Calculated properties

r2SCAN gives near-interfacial oxygen vacancy in the Al$_{2}$O$_{3}$/GaN(0001) system (3.2 Å into the amorphous Al2O3 from interface 2, the N face, (000-1), of GaN against Al2O3, at a site bonded to 3 Al) (remark: one site in one model; the glass itself may hold the carrier; includes a wider rearrangement of the stack; not converged with the cell's size; a lower structure may be missing; the same calculation in HSE06 missed its lab check) a +2/+1 CTL relative to the GaN VBM of 2.09 eV.
HSE06 gives an N dangling bond (backed by three Ga) with S in place of the N near the interface of SiO2 on the polar faces of GaN (1.0 Å into the GaN from interface 2, the N face, (000-1), of GaN against SiO2) (remark: one site in one model; one charge is only metastable; the defect moves or rebonds away from this site; this method missed its lab check) a +2/+1 CTL relative to the GaN VBM of -0.08 eV.
TASK gives an N vacancy near the interface of Si3N4 on the polar faces of GaN (5.3 Å into the amorphous Si3N4 from interface 2, the N face, (000-1), of GaN against Si3N4, at a site bonded to 3 Si) (remark: one site in one model; the glass itself may hold the carrier; the same calculation in HSE06 missed its lab check) a 0/-1 CTL relative to the GaN VBM of 2.31 eV.